Computed values

compound  method  result
adsorbed CHNH on Ni/Si-terminated NiSi(111)  rev-vdW-DF2  shortest adsorbate-to-substrate C–Si bond distance 1.93 angstrom; shortest adsorbate-to-substrate N–Si bond distance 1.84 angstrom; shortest adsorbate-to-substrate N–Ni bond distance 2.06 angstrom; length of the C–H bond in the adsorbed state 1.10 angstrom; length of the C–N bond in the adsorbed state 1.47 angstrom; length of the N–H bond in the adsorbed state 1.02 angstrom
adsorbed CHC on Si-terminated C54-TiSi2(111)  rev-vdW-DF2  shortest adsorbate-to-substrate C–Si bond distance 1.94 angstrom; shortest adsorbate-to-substrate C–Ti bond distance 2.22 angstrom; d(C–C) in the adsorbate 1.48 angstrom; length of the C–H bond in the adsorbed state 1.10 angstrom